DFT results

r2SCAN meta-GGA run on Mg3ZnO4 [P4/nmm], fluorine atom occupying an oxygen lattice site (FO) (site 1 of 4), F doping level: 6.25% finished: unit cell dimension a = 3.002 angstrom, lattice parameter c = 17.17 angstrom, mean distance between the dopant and its 6 nearest neighbours = 2.208 angstrom, per-atom volume change ΔV/V0 = 2.767 %
HSE06 hybrid DFT run on V5CoPt4 [P4/mmm], (110) surface, 3.8 Å film finished: work function φ = 4.7 eV
DFT (PBEsol) run on (10-11) Co3Ni2 surface [R-3m], 6.3-Å-thick slab finished: work function φ = 4.8 eV
r2SCAN meta-GGA run on MgLa14Bi [P4/mmm], neutral vacancy on the lanthanum sublattice (VLa) (site 4 of 5), 32-site supercell finished: mean radial displacement of the defect's first coordination shell (positive outward) = -0.155 angstrom, max. displacement of host atoms = 0.533 angstrom
r2SCAN meta-GGA run on CdZn2STe2 [P3m1] finished: unit cell dimension a = 4.275 angstrom, lattice parameter c = 10.41 angstrom
r2SCAN meta-GGA run on (100) Nb2IrSi2 surface [P4/mbm], 12.2-Å-thick slab (remark: doubtful) finished: work function φ = 4.3 eV
r2SCAN meta-GGA run on Cd4Zn3SeTe6 [R3m] finished: calculated largest eigenvalue gap in the neighborhood of the Fermi level = 0.990 eV, calculated energy gap between occupied and unoccupied states = 0.990 eV
DFT (PBEsol) run on (100) In3Sn surface [I4/mmm], 4.7-Å-thick slab (remark: doubtful) finished: electronic density of states near the Fermi level (within about 0.2 eV) = 0.608 states/eV per atom
DFT (PBEsol) run on ZrIn2Al [I4/mmm] finished: electronic density of states near the Fermi level (within about 0.4 eV) = 0.351 states/eV per atom
DFT (PBEsol) run on Ta2Nb5, thin film exposing the (0001) face, ≈13-Å-thick layer, film plane {111} in the underlying cubic frame, outermost Ta exchanged for V finished: average nearest-neighbor distance ⟨dNN⟩ = 2.646 angstrom, vertical distance between the top and bottom atoms = 11.23 angstrom, minimum distance d_min from a substitution site to any atom in the rest of the slab = 2.342 angstrom
r2SCAN+SOC run on Sc3Au2CuZn3 [P31m], neutral vacancy on the gold sublattice (VAu), 27-site supercell finished: electronic density of states near the Fermi level (within about 0.4 eV) = 0.614 states/eV per atom
vdW-DF2 run on Hf5ZrSn2Ge [Amm2] finished: calculated band gap = 0.0 eV
MN15-L run on Ti3TaC2 [R-3m], neutral interstitial xenon atom (Xe_i), 24-site supercell finished: electronic density of states near the Fermi level (within about 0.4 eV) = 0.541 states/eV per atom
r2SCAN meta-GGA run on MgLaY, thin film exposing the (100) face, approximately 8 Å thick finished: electronic density of states near the Fermi level (within about 0.2 eV) = 1.200 states/eV per atom
OFR2 run on Ca3Ni8In [R3m] finished: electronic density of states near the Fermi level (within about 0.4 eV) = 0.853 states/eV per atom
SevenNet-l3i5 (machine-learned potential) run on LiAgAl2Se4 [I-4], neutral silver-on-aluminum antisite (AgAl) (site 1 of 2), vs. pure elements, 32 atoms/cell finished: defect formation enthalpy ΔHf = 2.8 eV